At the ωB97M-V//ωB97X-D3(BJ) level, gaseous ScI (name: scandium monoiodide) (remark: a ground state's spin is unsure) shows a Sc 4s character of the vertically ionized orbital of 78 %, a Sc 3d character of the vertically ionized orbital of 7 %, a hole-orbital weight outside the occupied free-atom shells (vertical ionization) of 10 % and a root-mean-square radius of the orbital emptied on vertical ionisation of 2.1 angstrom.